First-principles data

- MgZn4S4Se [Imm2], (100) surface, 7.7 Å film: r²SCAN+SOC (remark: doubtful: it includes the strain energy of another functional's geometry) E$_{surf}$ 0.53 J/m2